Computed values

a free-standing (112) film of 8 cation layers cut from tetragonal (P42/nmc) ZrO2, indexed on a 3.6 × 3.6 × 5.2 Å cell, at +3% biaxial strain, bare; r2SCAN+rVV10 (remark: not checked against measurements; it may have no barrier to the lower form; only metastable); mean bond length in cation layer 1 (counted from the surface, mean of both faces): 2.045 Å; mean bond length in cation layer 2 (counted from the surface, mean of both faces): 2.139 Å; mean bond length in cation layer 3 (counted from the surface, mean of both faces): 2.143 Å; mean bond length in cation layer 4 (counted from the surface, mean of both faces): 2.178 Å
free-standing (112) slab of tetragonal (P42/nmc) HfO₂ with 8 cation layers, top and bottom surfaces each with 3 HCl added per 36 Å², Miller indices of the 3.6 × 3.6 × 5.2 Å cell; r2SCAN+rVV10 (remark: not checked against measurements; it may have no barrier to the lower form; only metastable); mean bond length in cation layer 1 (counted from the surface, mean of both faces): 2.241 Å; mean bond length in cation layer 2 (counted from the surface, mean of both faces): 2.120 Å; mean bond length in cation layer 3 (counted from the surface, mean of both faces): 2.177 Å; mean bond length in cation layer 4 (counted from the surface, mean of both faces): 2.139 Å
unsupported 5-cation-layer Hf₀.₅Zr₀.₅O₂ (111) slab cleaved from the centrosymmetric orthorhombic Pbcn phase, (hkl) in the 4.9 × 5.7 × 5.2 Å cell setting, Hf/Zr ordered in alternate planes, in-plane εxx = εyy = +3%, no adsorbates; r2SCAN+rVV10 (remark: not checked against measurements; it may have no barrier to the lower form; only metastable); mean bond length in cation layer 1 (counted from the polarization's positive face): 2.060 Å; mean bond length in cation layer 2 (counted from the polarization's positive face): 2.104 Å; mean bond length in cation layer 3 (counted from the polarization's positive face): 2.104 Å; mean bond length in cation layer 4 (counted from the polarization's positive face): 2.103 Å; mean bond length in cation layer 5 (counted from the polarization's positive face): 2.056 Å